According to LDA on r2SCAN+rVV10 geometries, a vacuum-separated HfO<sub>2</sub> (110) slab containing 8 cation layers and constructed from the monoclinic structure (space group P21/c) (with 3 × (O replaced by NH) on each face per 38 Å² cell) (remark: not checked against measurements) has a surface energy (mean of both faces, relative to the crystal and free NH3 and H2O at 0 K) of 3.06 J/m², an energy relative to the bulk monoclinic (P21/c) phase and free NH3 and H2O at 0 K of 903.0 meV per cation and an energy change from the bare film (per O replaced by NH, taking up NH3 and giving off H2O, negative if favorable) of 1.054 eV. According to PBEsol on r2SCAN+rVV10 geometries, a vacuum-separated ZrO<sub>2</sub> (-101) slab containing 8 cation layers and constructed from the monoclinic structure (space group P21/c) (with 3 × (O added as a peroxide) on each face per 35 Å² cell) (remark: not checked against measurements) has a surface energy (mean of both faces, relative to the crystal and free O2 at 0 K) of 1.77 J/m², an energy relative to the bulk monoclinic (P21/c) phase and free O2 at 0 K of 488.4 meV per cation, an energy change from the bare film (per O added as a peroxide, taking up O2, negative if favorable) of 0.315 eV and a magnitude of the difference between its faces' vacuum levels of 0.00 eV. According to r2SCAN+rVV10, an unsupported 6-cation-layer (100) slab cleaved from ferroelectric o-Hf<sub>0.5</sub>Zr<sub>0.5</sub>O<sub>2</sub> (Pca21) (polar axis c, Hf and Zr in alternate planes, with 1 H2O taken up on each face per 26 Å² cell) (remark: this method missed its lab check) has a surface energy (mean of both faces, relative to the crystal and free H2O at 0 K) of 0.56 J/m² and an energy change from the bare film (per H2O taken up, negative if favorable) of -2.094 eV.